Relaxed structures from a DFT study of Sb at the coincidence interface of Cu(111) with N-terminated TiN(111)

They can include metastable forms and reference structures, such as a clean host or a free molecule. Learned potentials proposed many of the starting structures, and made any amorphous part.

A slab (Cu83N36SbTi27), relaxed in r2SCAN with the first 30 atoms held:
147
Lattice="7.5849 4.3791 0 -7.5849 4.3791 0 0 0 34.14" pbc="T T F"
Ti -0.851 1.46 12.562
Ti -3.37 2.925 12.562
Ti 1.687 2.925 12.562
Ti -5.908 4.39 12.562
Ti -0.851 4.39 12.562
Ti 4.206 4.39 12.562
Ti -3.38 5.839 12.562
Ti 1.677 5.839 12.562
Ti -0.842 7.304 12.562
N -5.062 2.925 13.506
N -0.005 2.925 13.506
N 5.052 2.925 13.506
N -0.005 0.006 13.638
N -2.534 1.465 13.649
N 2.523 1.465 13.649
N -2.534 4.385 13.638
N 2.523 4.385 13.638
N -0.005 5.844 13.649
Cu -1.256 0.756 15.253
Cu -2.558 2.927 15.253
Cu 2.499 2.927 15.253
Cu -6.316 5.093 15.253
Cu -3.784 5.134 15.253
Cu -1.259 5.093 15.253
Cu 1.273 5.135 15.253
Cu 3.798 5.093 15.253
Cu -0.029 7.306 15.253
Cu -5.062 2.925 15.401
Cu -0.005 2.925 15.401
Cu 5.052 2.925 15.401
N -0.005 0.006 6.501
N -2.533 1.465 6.501
N 2.523 1.465 6.501
N -5.061 2.925 6.501
N -0.005 2.925 6.501
N 5.052 2.925 6.501
N -2.533 4.385 6.501
N 2.523 4.385 6.501
N -0.005 5.844 6.501
Ti 0.838 1.465 7.309
Ti -1.69 2.925 7.308
Ti 3.366 2.925 7.308
Ti -4.219 4.385 7.309
Ti 0.838 4.385 7.309
Ti 5.894 4.385 7.309
Ti -1.691 5.845 7.309
Ti 3.366 5.844 7.309
Ti 0.838 7.304 7.308
N -0.848 1.464 8.845
N -3.375 2.925 8.846
N 1.681 2.925 8.845
N -5.905 4.385 8.845
N -0.848 4.385 8.845
N 4.209 4.385 8.845
N -3.376 5.844 8.845
N 1.68 5.843 8.846
N -0.847 7.304 8.845
Ti -0.005 0.004 9.991
Ti -2.533 1.464 9.992
Ti 2.524 1.464 9.991
Ti -5.061 2.924 9.993
Ti -0.005 2.924 9.993
Ti 5.052 2.924 9.993
Ti -2.533 4.384 9.991
Ti 2.524 4.384 9.991
Ti -0.004 5.843 9.992
N 0.838 1.465 11.236
N -1.69 2.924 11.236
N 3.366 2.924 11.236
N -4.219 4.384 11.236
N 0.837 4.384 11.236
N 5.894 4.384 11.236
N -1.69 5.844 11.236
N 3.366 5.844 11.236
N 0.838 7.303 11.236
Cu -0.004 0.003 17.309
Cu -2.534 4.386 17.31
Cu 2.525 4.385 17.305
Cu -1.281 2.196 17.353
Cu 1.265 2.182 17.351
Cu 3.775 2.196 17.354
Cu -5.055 4.393 17.356
Cu 0.001 4.396 17.351
Cu 5.06 4.396 17.354
Cu -1.265 6.563 17.356
Cu 1.247 6.574 17.354
Cu 3.795 6.563 17.354
Cu -2.527 1.468 19.427
Cu -0.004 1.458 19.405
Cu 2.522 1.463 19.42
Cu -3.791 3.655 19.413
Cu -1.272 3.659 19.405
Cu 1.266 3.656 19.396
Cu 3.788 3.66 19.406
Cu 6.321 3.657 19.413
Cu -2.539 5.842 19.411
Cu -0.007 5.844 19.42
Cu 2.526 5.84 19.406
Cu 1.256 8.03 19.411
Cu -1.255 0.737 21.489
Cu -5.05 2.922 21.481
Cu -2.523 2.934 21.489
Cu 0.001 2.927 21.457
Cu 2.533 2.927 21.466
Cu 5.056 2.933 21.481
Cu -6.32 5.099 21.475
Cu -3.797 5.117 21.488
Cu -1.278 5.125 21.475
Cu 1.267 5.119 21.467
Cu 3.807 5.124 21.477
Cu -0.001 7.301 21.488
Cu 1.262 2.155 23.495
Cu -0.037 4.404 23.495
Cu 2.563 4.406 23.498
Cu -3.782 2.202 23.561
Cu -1.27 2.193 23.553
Cu 3.797 2.193 23.552
Cu -5.057 4.371 23.561
Cu -2.542 4.391 23.563
Cu 5.067 4.392 23.561
Cu -1.277 6.582 23.561
Cu 1.264 6.581 23.552
Cu -0.003 8.75 23.563
Cu -0.036 1.405 25.648
Cu -2.531 1.465 25.647
Cu -6.32 3.658 25.648
Cu -3.792 3.656 25.646
Cu -1.335 3.655 25.648
Cu 3.863 3.655 25.648
Cu 6.321 3.656 25.646
Cu -5.021 5.785 25.645
Cu -2.526 5.845 25.648
Cu -0.034 5.906 25.645
Cu 2.562 5.906 25.648
Sb 1.263 3.654 25.693
Cu 1.264 0.739 27.731
Cu -5.06 2.938 27.71
Cu -2.538 2.916 27.712
Cu -3.78 5.11 27.708
Cu -1.262 5.114 27.731
Cu 3.789 5.114 27.735
Cu 6.307 5.112 27.711
Cu -2.519 7.296 27.71
Cu 0.002 7.319 27.708
Cu -0.044 2.901 27.869
Cu 2.571 2.9 27.867
Cu 1.263 5.166 27.867

A slab (Cu83N36SbTi27), relaxed in r2SCAN with the first 30 atoms held:
147
Lattice="7.5849 4.3791 0 -7.5849 4.3791 0 0 0 34.14" pbc="T T F"
Ti -0.851 1.46 12.562
Ti -3.37 2.925 12.562
Ti 1.687 2.925 12.562
Ti -5.908 4.39 12.562
Ti -0.851 4.39 12.562
Ti 4.206 4.39 12.562
Ti -3.38 5.839 12.562
Ti 1.677 5.839 12.562
Ti -0.842 7.304 12.562
N -5.062 2.925 13.506
N -0.005 2.925 13.506
N 5.052 2.925 13.506
N -0.005 0.006 13.638
N -2.534 1.465 13.649
N 2.523 1.465 13.649
N -2.534 4.385 13.638
N 2.523 4.385 13.638
N -0.005 5.844 13.649
Cu -1.256 0.756 15.253
Cu -2.558 2.927 15.253
Cu 2.499 2.927 15.253
Cu -6.316 5.093 15.253
Cu -3.784 5.134 15.253
Cu -1.259 5.093 15.253
Cu 1.273 5.135 15.253
Cu 3.798 5.093 15.253
Cu -0.029 7.306 15.253
Cu -5.062 2.925 15.401
Cu -0.005 2.925 15.401
Cu 5.052 2.925 15.401
N -0.005 0.006 6.504
N -2.533 1.465 6.504
N 2.523 1.466 6.503
N -5.062 2.925 6.504
N -0.006 2.925 6.503
N 5.051 2.925 6.504
N -2.534 4.385 6.504
N 2.523 4.385 6.503
N -0.005 5.845 6.504
Ti 0.837 1.465 7.31
Ti -1.69 2.925 7.311
Ti 3.366 2.925 7.311
Ti -4.219 4.385 7.311
Ti 0.837 4.385 7.31
Ti 5.894 4.385 7.311
Ti -1.691 5.845 7.311
Ti 3.366 5.844 7.311
Ti 0.838 7.304 7.311
N -0.848 1.464 8.847
N -3.375 2.925 8.847
N 1.681 2.925 8.847
N -5.905 4.385 8.847
N -0.848 4.385 8.847
N 4.209 4.385 8.847
N -3.376 5.843 8.847
N 1.68 5.843 8.847
N -0.847 7.304 8.847
Ti -0.004 0.004 9.992
Ti -2.533 1.464 9.993
Ti 2.524 1.464 9.992
Ti -5.061 2.924 9.994
Ti -0.005 2.924 9.994
Ti 5.052 2.924 9.994
Ti -2.533 4.384 9.992
Ti 2.524 4.383 9.992
Ti -0.005 5.843 9.993
N 0.838 1.465 11.236
N -1.69 2.925 11.236
N 3.366 2.925 11.237
N -4.219 4.384 11.236
N 0.838 4.384 11.236
N 5.894 4.384 11.236
N -1.69 5.844 11.236
N 3.366 5.844 11.236
N 0.838 7.304 11.236
Cu -0.004 0.003 17.308
Cu -2.534 4.383 17.308
Cu 2.524 4.383 17.31
Cu -1.281 2.195 17.355
Cu 1.265 2.182 17.355
Cu 3.776 2.194 17.355
Cu -5.055 4.393 17.354
Cu 0.001 4.395 17.354
Cu 5.06 4.395 17.355
Cu -1.264 6.563 17.354
Cu 1.246 6.573 17.354
Cu 3.794 6.561 17.354
Cu -2.534 1.462 19.423
Cu -0.009 1.456 19.41
Cu 2.523 1.462 19.423
Cu -6.328 3.654 19.409
Cu -3.793 3.653 19.409
Cu -1.272 3.655 19.409
Cu 1.263 3.653 19.408
Cu 3.784 3.655 19.408
Cu 6.32 3.653 19.409
Cu -2.533 5.836 19.41
Cu -0.006 5.841 19.424
Cu 2.522 5.838 19.41
Cu 1.26 0.732 21.481
Cu -5.059 2.926 21.477
Cu -2.531 2.922 21.477
Cu -0.002 2.921 21.473
Cu 2.526 2.923 21.478
Cu 5.054 2.921 21.473
Cu -3.794 5.112 21.482
Cu -1.264 5.108 21.486
Cu 1.263 5.111 21.482
Cu 3.788 5.111 21.482
Cu 6.315 5.109 21.485
Cu -0.003 7.302 21.477
Cu -3.798 2.195 23.542
Cu -1.271 2.188 23.541
Cu 1.261 2.191 23.545
Cu 3.787 2.192 23.546
Cu -2.53 4.377 23.543
Cu 2.524 4.377 23.548
Cu 7.577 4.377 23.543
Cu -1.265 6.566 23.542
Cu 1.261 6.573 23.542
Cu -5.061 4.389 23.553
Cu 0.005 4.373 23.553
Cu 5.044 4.374 23.555
Cu -0.005 1.459 25.592
Cu 2.527 1.48 25.628
Cu -1.258 3.645 25.601
Cu 1.28 3.641 25.629
Cu 3.775 3.641 25.628
Cu 6.312 3.645 25.6
Cu -6.323 3.66 25.6
Cu -3.794 3.658 25.602
Cu -2.526 5.837 25.595
Cu 0.006 5.836 25.601
Cu 2.526 5.843 25.595
Cu 5.047 5.835 25.599
Cu -5.059 2.923 27.631
Cu -2.531 2.919 27.637
Cu -1.263 5.106 27.631
Cu 6.314 5.106 27.627
Cu -0.003 7.298 27.637
Cu -0.043 2.914 27.658
Cu -6.347 5.075 27.658
Cu -3.771 5.075 27.663
Cu 1.244 5.147 27.664
Cu 3.806 5.146 27.659
Cu -2.49 7.292 27.658
Sb 2.526 2.917 28.305
